Simulation summary

At the HSE06 level, N on O's site in monoclinic HfO2 (P21/c) (on the O site with 3 Hf neighbours at a mean 2.08 Å, net spin 1 μB at charge +4 and 0 μB at charge +3, in a metastable form at charge +4) (remark: it has rearranged away from the named sites; one charge is never the lowest (negative U); the host also self-traps holes; such energies were too low in their lab check) shows an E_opt (vertical), hole photoionization to the valence band from charge +4 of 2.56 eV.